Calculated properties

## Bi₂Sr₅O₂ (space group No. 123), (100) surface
r²SCAN results
remark: may be polar
surface energy γ: 0.75 J m-2

## Heusler Ni2MnGe (space group Fm-3m)
r²SCAN results
formation energy: -0.29 eV/atom

## C₃As₄ (space group No. 215), ISPIN = 1
r²SCAN results
theoretical bandgap energy: 0.00 eV

## AlCo₃Mn₂ (space group No. 65)
r²SCAN results
net magnetization: 1.35 Bohr magnetons per atom

## HfSeS (space group No. 156)
DD-RSH-CAM with spin-orbit coupling results
theoretical bandgap energy: 1.42 eV

## vacancy-ordered double perovskite ZrRb₂Cl₆
r²SCAN+rVV10 results
formation energy: -2.35 eV/atom

## RuCo₃Sc₄ (space group No. 123)
r²SCAN results
average volume per atom: 15.7 Å³ per atom

## Cr₇Mo (space group No. 166)
PBEsol results
average vacancy-set energy: 2.62 eV

## FeCuYBaO₅ (space group No. 99)
r²SCAN results
maximum local magnetic moment: 3.56 μ_B
μ_0M_s: 0.00 T
FM stabilisation energy against the most favourable competing order: -153 meV per magnetic atom

## USb₂O₆ (space group No. 12)
r²SCAN+rVV10 results
net magnetization: 0.00 Bohr magnetons per atom

## TaScO₄ (space group No. 36)
r²SCAN results
density ρ: 6.35 g/cm3
energy above the convex hull of competing phases: 146 meV atom⁻¹
atomisation energy per atom: 7.23 eV/atom

## Dy3Pt7Ge4 (space group C2/m)
r²SCAN results
density ρ: 14.39 g/cm3
energy above the convex hull of competing phases: 6 meV atom⁻¹
total DOS at the Fermi energy: 0.39 per eV per atom

## MnNiAg₂O₄ (space group No. 10)
r²SCAN+U results
shear modulus: 44 GPa
elastic modulus: 121 GPa

## Ag2HgGeSe3S (space group Cm), (010) surface
r²SCAN results
remark: on (010), next to Hg and Se
dissociation barrier of adsorbed H₂ (r2SCAN): 0.98 eV
r2SCAN H₂(g) dissociative chemisorption barrier: 0.925 eV
r2SCAN transition-state energy for H₂ dissociation: 0.92 eV

## Sn₃SrSe₄ (space group No. 166)
r²SCAN+rVV10 results
density ρ: 5.63 g/cm3
energy above the convex hull of competing phases: 66 meV atom⁻¹
atomisation energy per atom: 3.78 eV/atom

## MnVO4 (space group C2/c)
r²SCAN results
bulk modulus K: 74 GPa